Computed values

[PBEsol] wurtzite AlN containing 41.7 at.% erbium relative to total cations, zero pressure, one Al28Er20N48 SQS, single-domain state (remark: not checked against measurements): e33 = 2.31 C/m2, e31 = -0.74 C/m2, e15 = -0.34 C/m2, e31,f = -2.28 C/m2
[r²SCAN on HSE06 geometries] wurtzite AlN [P63mc], germanium-for-nitrogen substitution, charge +2, spin 3/2, about C3v symmetry, nucleus: N with 4 Al at 1.84 to 1.90 Å, 3.37 Å from the atom with the most spin, mean of 3 alike (remark: in a test radical the isotropic part was over 25% off the all-electron value): ¹⁴N isotropic hyperfine coupling constant = 2.86 MHz, ¹⁴N dipolar HFCC A_dip (A∥ = A_iso + 2A_dip) = 0.97 MHz
[HSE06 ΔSCF on r²SCAN+rVV10 geometries] surface-hydroxylated m-HfO2(-111) (2.3 OH_t and 2.3 OH_br per nm²), O atom (in C9H21HfO3; bonded to C and Hf, and to Hf of the surface; one of 2 alike) of the adsorbed product of the step O-H* + Hf(OiPr)4 → O-Hf(OiPr)3* + iPrOH, at a coverage of 0.76/nm² (remark: its lab check passed, but had no case like this; the product may have lower forms): EB(O 1s) (adsorbate-free surface E_vac = 0, calibrated to one experimental line) = 536.62 eV, oxygen 1s core-electron binding energy shift (ΔCEBE) from the same level in the substrate = 1.43 eV
[r²SCAN+rVV10] wurtzite Al0.67Sc0.33N containing 33.3 at.% gallium relative to total cations, 0 GPa, Sc16Al16Ga16N48 quasirandom supercell, single configuration: static dielectric constant perpendicular to c at fixed strain = 10.03, static dielectric constant along c at fixed strain = 12.94
[RPBE + a Boltzmann size-effect model] orthorhombic ZrSi2 [Cmcm], orientation-averaged, single crystal, diffuse surface scattering (p = 0) (remark: not checked against measurements; its bulk resistivity comes from a calculation that missed its lab check): 295 K resistivity of a 5 nm-thick film = 48.9 μΩ-cm, 295 K resistivity of a 10 nm-thick film = 36.0 μΩ-cm, 295 K resistivity of a 20 nm-thick film = 28.9 μΩ-cm, 295 K resistivity of a 50 nm-thick film = 24.6 μΩ-cm
[rev-vdW-DF2//r²SCAN+rVV10] Cu(111) (clean surface), Si2Cl6 adsorbed on a full inhibitor layer of butanethiol (bound by BuSH → C4H9S* + ½ H2; 6.1 per nm²), supercell area of 1.48 nm² (remark: not checked against measurements): adsorption energy for molecular (undissociated) adsorption, negative if favorable = -0.34 eV
[collision-limit rate theory on ωB97M-V//ωB97X-D3(BJ)] the gas-phase protolysis CuCl + (CH3)2NNH2 → Cu(CH3N(CH3)NH) + HCl (remark: this method missed its lab check on rates; no saddle was found, and the real rate may be far lower; the pair may be trapped as a complex): log10 of an upper limit on the reaction probability per collision at 100 °C in the high-pressure limit = -17.8, log10 of an upper limit on the reaction probability per collision at 200 °C in the high-pressure limit = -14.1, log10 of an upper limit on the reaction probability per collision at 300 °C in the high-pressure limit = -11.7, log10 of an upper limit on the reaction probability per collision at 400 °C in the high-pressure limit = -10.1
[HSE06 on r²SCAN geometries] amorphous InGaZnO4 of low density (5.24 g/cm³), In atom (bonded to 6 O at 2.09 to 2.24 Å), defect-free, quenched sample 6 (remark: such values missed their lab check, which had only other elements; a learned potential made the glass): C_Q(¹¹⁵In) = 153 MHz
[r²SCAN] a-InGaZnO (In:Ga:Zn = 1:1:2), O atom (bonded to 1 In and 3 Zn; 2.06 Å from the defect) at an O vacancy (charge +2; the missing O was bonded to 2 In and 2 Zn; nearest metals Zn at 1.7 Å, In at 2.6 Å, Ga at 3.0 Å, Zn at 3.1 Å and Zn at 3.2 Å) (remark: such values missed their lab check; a learned potential made the glass; includes a lasting rearrangement of the glass): NQCC C_Q for ¹⁷O = 4.14 MHz, EFG asymmetry parameter η = 0.64
[r²SCAN with a full core hole] amorphous In-Ga-Zn oxide (In:Ga:Zn = 5:1:6), O atom (of a hydroxyl; neighbours In at 2.15 Å (which has 5 O), In at 2.20 Å (6 O), Zn at 2.27 Å (5 O); H at 0.973 Å; 0.97 Å from the defect) at interstitial H (charge +1; as a hydroxyl; nearest metals Zn at 2.3 Å, In at 2.4 Å, In at 2.5 Å, Zn at 2.6 Å and In at 3.0 Å), 1 eV broadening, energy scale calibrated to ZnO's measured peak (remark: such values missed their lab check; a learned potential made the glass): leading-edge position of the O K-edge XAS at σ_abs = 0.25 Mb = 533.52 eV, intensity-weighted mean energy of the O K-edge absorption (528–548 eV) = 539.13 eV, O K-edge XAS peak position (1st of 2 peaks) = 536.4 eV, O K-edge absorption peak energy (2nd of 2 peaks) = 538.8 eV
[LDA + Kubo-Greenwood on PBEsol geometries] W [Im-3m], randomly placed Si atoms on W sites, 3.0 per 100 lattice sites, atoms at rest, averaged over directions (remark: not checked against measurements; spin-orbit coupling, which is left out, would probably raise it): residual (zero-temperature) resistivity = 21.7 μΩ-cm, ratio of residual resistivity ρ0 to defect content = 7.2 μΩ cm per % of sites
[vdW-DF2] HfF4 on clean Ta-terminated θ-TaN(0001), not dissociated, surface concentration 1.12E14 cm-2 (remark: the surface is metastable, as it has a lower form; at best metastable, as a reacted form is lower in r2SCAN+rVV10): shortest adsorbate–surface Hf–Ta distance = 2.85 angstrom
[r²SCAN+rVV10] amorphous TiO2 with 4.1 OH per nm², reaction AcOH → OAc* + H* (by O-H scission; AcOH = acetic acid), 1.46 nm² cell (remark: this method missed its lab check on barriers; one patch of a glass that a learned potential made): Ea from the adsorbed state = 0.19 eV, transition-state energy relative to the separated reactants = -1.16 eV
[optB88-vdW//rev-vdW-DF2] Al(CH3CH(CH2)CH3)2Br* → Al(CH3CH(CH2)CH3)2* + Br* on the Al-terminated γ-TiAl(110) surface (remark: this method puts whole depositions too far uphill): reaction energy relative to isolated adsorbed species, without coadsorbate interactions = 0.08 eV
[rev-vdW-DF2] subsurface interstitial H under the Si-terminated IrSi(011) surface, axes b < a < c, 1.3 H atoms/nm², most stable site 2.15 to 4.3 Å deep (remark: this method missed its lab check on pure metals): E_abs = E(host + H) − E(host) − ½ E(H2, gas) = 0.60 eV, ΔE relative to on-surface H = 1.03 eV
[scalar-relativistic Hartree-Fock] pair of neutral S and Ir atoms in vacuum, state: lowest found, energy reference: free atoms (remark: not checked against measurements): interatomic potential energy U(r) at r = 0.3 Å = 7228.0 eV, interatomic potential energy U(r) at r = 0.35 Å = 4848.7 eV, interatomic potential energy U(r) at r = 0.4 Å = 3362.0 eV, interatomic potential energy U(r) at r = 0.45 Å = 2375.9 eV, interatomic potential energy U(r) at r = 0.5 Å = 1711.6 eV, interatomic potential energy U(r) at r = 0.6 Å = 947.6 eV